Calculated properties

Task: estimate the r2SCAN+rVV10 result for KSbSiS4 [P2_1/c].
Answer: average net Bader charge per K atom 0.85 e, average net Bader charge per Sb atom 1.32 e, average net Bader charge per Si atom 2.70 e and average net Bader charge per S atom -1.22 e

Q: What does DFT (r2SCAN) give for Sr3In4Al2 [C2/m]?
A: The average net Bader charge per Sr atom is 1.34 e, the average net Bader charge per In atom is -1.05 e and the average net Bader charge per Al atom is 0.10 e.

Task: estimate the DFT (r2SCAN) result for Pt2Pd6V [Fmmm].
Answer: average net Bader charge per V atom 1.42 e, average net Bader charge per Pd atom -0.10 e and average net Bader charge per Pt atom -0.42 e

Q: What does DFT (r2SCAN) give for CaLaPt2Si2 [P-3m1]?
A: The average net Bader charge per Ca atom is 1.46 e, the average net Bader charge per La atom is 1.64 e, the average net Bader charge per Pt atom is -1.92 e and the average net Bader charge per Si atom is 0.37 e.

Q: What does DFT (r2SCAN) give for Sc2Rh5Ga [Pbam]?
A: The average net Bader charge per Sc atom is 1.59 e, the average net Bader charge per Rh atom is -0.71 e and the average net Bader charge per Ga atom is 0.35 e.

Task: estimate the DFT (r2SCAN) result for CaZrO3 [Pbam].
Answer: average net Bader charge per Ca atom 1.60 e, average net Bader charge per Zr atom 2.65 e and average net Bader charge per O atom -1.42 e

Task: estimate the r2SCAN+rVV10 result for PaNaCsCl6 [P-31c].
Answer: average net Bader charge per Cs atom 0.90 e, average net Bader charge per Na atom 0.88 e, average net Bader charge per Pa atom 2.50 e and average net Bader charge per Cl atom -0.72 e

Task: estimate the DFT (r2SCAN) result for AlBaSiH [P3m1].
Answer: average net Bader charge per Ba atom 1.30 e, average net Bader charge per Al atom 1.79 e, average net Bader charge per Si atom -2.28 e and average net Bader charge per H atom -0.81 e

Q: What does DFT (r2SCAN) give for AlZn2Ir2NiHf3 [Amm2]?
A: The average net Bader charge per Hf atom is 1.69 e, the average net Bader charge per Ni atom is -1.63 e, the average net Bader charge per Ir atom is -2.33 e, the average net Bader charge per Zn atom is -0.15 e and the average net Bader charge per Al atom is 1.52 e.

Q: What does r2SCAN+rVV10 give for Pd4Sr3Sb4 [Immm]?
A: The average net Bader charge per Sr atom is 1.43 e, the average net Bader charge per Pd atom is -0.71 e and the average net Bader charge per Sb atom is -0.36 e.

Task: estimate the r2SCAN+rVV10 result for SnMgP [C2/m].
Answer: average net Bader charge per Mg atom 1.62 e, average net Bader charge per Sn atom 0.24 e and average net Bader charge per P atom -1.86 e

Task: estimate the DFT (r2SCAN) result for AlGaCuHf [Pmmm].
Answer: average net Bader charge per Hf atom 1.23 e, average net Bader charge per Cu atom -0.76 e, average net Bader charge per Ga atom -0.84 e and average net Bader charge per Al atom 0.37 e

Task: estimate the r2SCAN+U result for SnCrAsO6 [P4_2nm].
Answer: average net Bader charge per Cr atom 1.93 e, average net Bader charge per Sn atom 2.64 e, average net Bader charge per As atom 2.91 e and average net Bader charge per O atom -1.25 e

Task: estimate the DFT (r2SCAN) result for Ag9Ge2O11N [P1].
Answer: average net Bader charge per Ag atom 0.61 e, average net Bader charge per Ge atom 2.41 e, average net Bader charge per N atom 0.88 e and average net Bader charge per O atom -1.02 e

Task: estimate the DFT (r2SCAN) result for Pt12Co6Fe [R-3].
Answer: average net Bader charge per Fe atom 0.99 e, average net Bader charge per Co atom 0.62 e and average net Bader charge per Pt atom -0.39 e

Task: estimate the DFT (r2SCAN) result for CeS2 [Pnma].
Answer: average net Bader charge per Ce atom 1.88 e and average net Bader charge per S atom -0.94 e

Q: What does DFT (r2SCAN) give for AlFe3C [R-3m]?
A: The average net Bader charge per Fe atom is 0.10 e, the average net Bader charge per Al atom is 1.13 e and the average net Bader charge per C atom is -1.44 e.

Task: estimate the DFT (r2SCAN) result for Al5Ga2Mg4 [P2/m].
Answer: average net Bader charge per Mg atom 1.53 e, average net Bader charge per Ga atom -1.33 e and average net Bader charge per Al atom -0.70 e

Q: What does DFT (r2SCAN) give for K2CdZrO4 [P2/m]?
A: The average net Bader charge per K atom is 0.82 e, the average net Bader charge per Cd atom is 1.24 e, the average net Bader charge per Zr atom is 2.61 e and the average net Bader charge per O atom is -1.37 e.

Q: What does r2SCAN+rVV10 give for Ba2K2O3 [C2/m]?
A: The average net Bader charge per K atom is 0.77 e, the average net Bader charge per Ba atom is 1.43 e and the average net Bader charge per O atom is -1.47 e.

Task: estimate the DFT (r2SCAN) result for YPt4Ge12 [Im-3].
Answer: average net Bader charge per Y atom 1.80 e, average net Bader charge per Pt atom -1.02 e and average net Bader charge per Ge atom 0.19 e

Task: estimate the DFT (r2SCAN) result for Pd8Ti2Zr [C2/m].
Answer: average net Bader charge per Zr atom 1.79 e, average net Bader charge per Ti atom 1.55 e and average net Bader charge per Pd atom -0.61 e

Q: What does DFT (r2SCAN) give for AlSc3Ge2 [Immm]?
A: The average net Bader charge per Sc atom is 1.44 e, the average net Bader charge per Al atom is 0.08 e and the average net Bader charge per Ge atom is -2.21 e.

Q: What does r2SCAN+rVV10 give for La2RhSe [R-3m]?
A: The average net Bader charge per La atom is 1.51 e, the average net Bader charge per Rh atom is -1.68 e and the average net Bader charge per Se atom is -1.35 e.

Q: What does r2SCAN+rVV10 give for C2H5Cl [P2_1/c]?
A: The average net Bader charge per C atom is 0.05 e, the average net Bader charge per H atom is 0.05 e and the average net Bader charge per Cl atom is -0.33 e.

Q: What does DFT (r2SCAN) give for Pd6Mn2V [Fmmm]?
A: The average net Bader charge per V atom is 1.12 e, the average net Bader charge per Mn atom is 0.79 e and the average net Bader charge per Pd atom is -0.45 e.

Q: What does r2SCAN+rVV10 give for SrAg5Te4 [Immm]?
A: The average net Bader charge per Ag atom is 0.16 e, the average net Bader charge per Sr atom is 1.45 e and the average net Bader charge per Te atom is -0.56 e.

Q: What does DFT (r2SCAN) give for Bi3GaZr5 [P6_3/mcm]?
A: The average net Bader charge per Zr atom is 1.09 e, the average net Bader charge per Ga atom is -1.25 e and the average net Bader charge per Bi atom is -1.41 e.

Task: estimate the DFT (r2SCAN) result for Zn12Ni5Y2 [R-3m].
Answer: average net Bader charge per Y atom 1.68 e, average net Bader charge per Ni atom -0.37 e and average net Bader charge per Zn atom -0.13 e

Task: estimate the r2SCAN+rVV10 result for SnNa2Br5 [Cmcm].
Answer: average net Bader charge per Na atom 0.88 e, average net Bader charge per Sn atom 1.45 e and average net Bader charge per Br atom -0.64 e

Task: estimate the DFT (r2SCAN) result for Sn3Ce [Pm-3m].
Answer: average net Bader charge per Ce atom 1.31 e and average net Bader charge per Sn atom -0.44 e

Q: What does r2SCAN+U give for calcium manganese pyrophosphate [P2_1/c]?
A: The average net Bader charge per Ca atom is 1.70 e, the average net Bader charge per Mn atom is 1.59 e, the average net Bader charge per P atom is 3.88 e and the average net Bader charge per O atom is -1.58 e.